| Formula | Symmetry | Case | Functional | Remark | Result |
|---|---|---|---|---|---|
| BeHgS2 | R3m | - | PBEsol | - | K0 70 GPa |
| Sn10CaSr5 | #38 | - | r2SCAN | - | V/N 31.1 Å^3/atom |
| AlGaIrCa | #160 | neutral Ga vacancy, 52-atom supercell | r2SCAN | - | mean radial shift ⟨Δr⟩ of the defect's first neighbours (negative if inward) -0.032 angstrom; maximum atomic displacement in the host lattice 0.174 angstrom |
| BiSc4Sb2 | #122 | substitutional Cd impurity at the Sb site, substitution level 1/8 | r2SCAN | - | length of lattice vector a 8.775 angstrom; c-axis lattice parameter 8.707 angstrom; average of the 8 shortest interatomic distances from the doping site 3.026 angstrom; relative change in mean atomic volume 0.055 % |
| Fe8Mn | #139 | - | r2SCAN | doubtful: it includes the strain energy of another functional's geometry | E_form 0.10 eV atom⁻¹ |
| SnRuSe | - | thin film exposing the (010) face, about 9 Å thick, orientation given in the ordered crystal's axes, with tellurium in place of the outermost selenium | MS1 | - | density of electronic states g(E) within roughly 0.2 eV on either side of the Fermi level 0.599 states/eV per atom |
| IrMnBaAs2(100) surface | #119 | film thickness 5.9 Å | r2SCAN | not the ground state | E_vac − EF 2.96 eV |
| Sr2NaO6I | #225 | - | PBEsol | - | E_form -1.76 eV atom⁻¹ |
| Rb2MnCu2Te4 | - | (110) film, about 8 Å thick (on the ordered crystal's own axes) | r2SCAN | - | E_vac − EF 4.34 eV |
| NbMo3Se8 | P-6m2 | P substituting for Se (site 2 of 4), 1 in 24 | TPSS | - | density of electronic states g(E) within roughly 0.4 eV on either side of the Fermi level 0.323 states/eV per atom |
| SrIrSi | P213 | - | PBEsol | - | Poisson's ratio (Hill) 0.411; longitudinal wave speed cL in a polycrystal 3.845 km s⁻¹; S-wave velocity of the polycrystalline material 1.495 km s⁻¹; Debye temperature from elastic constants 179.4 K |
| ReI3 (trirhenium nonaiodide) | #11 | substitutional Mn impurity at the Re site (7-fold site), substitution level 1/6 | HLE17 | - | total spin magnetic moment of the cell 0.032 Bohr magnetons; largest atomic spin magnetic moment 3.651 Bohr magnetons |
| Pt6CaB2 | #191 | - | r2SCAN | - | E_form -0.64 eV atom⁻¹ |
| Pt2TiMgSr(100) surface | #119 | film thickness 8.5 Å | HSE06 | - | calculated band-gap energy 0.00 eV |
| Bi2Pd4Sr3Sb2 | #164 | - | HSE06 | - | density of electronic states g(E) within roughly 0.4 eV on either side of the Fermi level 0.272 states/eV per atom |
| Co2Fe(110) surface | #12 | film thickness 3.4 Å | EAM (force field) | - | E_surf 2.15 J/m² |